HSE06 gives Cl6 Ir1 Rh1 (space group C2, #5) a calculated smallest valence-to-conduction band separation at the same k-point of 2.86 eV, a calculated band gap with SOC of 2.62 eV and a calculated direct gap E_g,dir with spin-orbit coupling included of 2.68 eV.

HSE06 gives Cl1 H1 S1 Tl2 (space group P2_1/m, #11) a calculated smallest valence-to-conduction band separation at the same k-point of 2.43 eV, a calculated band gap with SOC of 2.24 eV and a calculated direct gap E_g,dir with spin-orbit coupling included of 2.24 eV.

r2SCAN+rVV10 predicts that C16H14N4NiO6S4 (space group P-1, #2) has a calculated smallest valence-to-conduction band separation at the same k-point of 1.45 eV.

HSE06 predicts that Br6 Pa1 Pd1 (space group C2/m, #12) has a calculated smallest valence-to-conduction band separation at the same k-point of 1.94 eV.

r2SCAN predicts that Al1 Nb1 O4 (space group C2/m, #12) has a calculated smallest valence-to-conduction band separation at the same k-point of 3.55 eV.

HSE06 gives C22H15ClN2 (space group P-1, #2) a calculated smallest valence-to-conduction band separation at the same k-point of 3.42 eV and a calculated band gap with SOC of 3.37 eV.

HSE06 gives Br6 Na1 Pa1 (space group C2/m, #12) a calculated smallest valence-to-conduction band separation at the same k-point of 3.45 eV, a calculated band gap with SOC of 3.21 eV and a calculated direct gap E_g,dir with spin-orbit coupling included of 3.23 eV.

HSE06 predicts that O8 Ru2 Sr1 (space group R-3, #148) has a calculated smallest valence-to-conduction band separation at the same k-point of 1.38 eV.